Formula & Space group & System & Method & Remark & Isotropic ¹¹⁵In hyperfine coupling a [MHz] & Axial ¹¹⁵In hyperfine coupling b (A∥ = a + 2b) [MHz] \\
\hline
cubic In2O3 & - & molybdenum on the indium site adjacent to an oxygen self-interstitial, charge 0, spin 1/2, on the In site with 6 O at a mean 2.19 Å, about C1 symmetry, nucleus: In with 6 O at 2.12 to 2.22 Å, 3.66 Å from the atom with the most spin & r2SCAN on HSE06 geometries & rough, as it's sensitive to the k-mesh; the isotropic part lacks core polarization & 51.4 & 2.20 \\
InP & - & phosphorus-on-indium antisite defect adjacent to a phosphorus-on-indium antisite defect, charge -1, spin 1/2, about C1 symmetry, nucleus: In with 4 P at 2.55 to 2.58 Å, 4.41 Å from the atom with the most spin & DFT-HSE06 & this charge is never the stable one; the isotropic part lacks core polarization & 103 & 7.79 \\
InGaZnO4 & P2/m, No. 10 & nitrogen on the oxygen site adjacent to an indium-site vacancy, Ga and Zn ordered in rows, charge -1, spin 1/2, on the In site with 6 O at a mean 2.19 Å and the O site with 1 Ga and 3 In at a mean 2.15 Å, about C1 symmetry, nucleus: In with 5 O at 2.10 to 2.27 Å and 1 N at 2.23 Å, 2.23 Å from the atom with the most spin & DD-PBE0 on HSE06 geometries & this charge is never the stable one; the isotropic part lacks core polarization & -124 & 3.51 \\
wurtzite GaN & P63mc & In on Ga's site next to interstitial F, charge 0, spin 1/2, about C1 symmetry, nucleus: In with 4 N at 2.12 to 2.14 Å, part of the defect, 3.44 Å from the atom with the most spin & DFT-HSE06 & this charge is never the stable one; the isotropic part lacks core polarization & -1.33 & 0.34 \\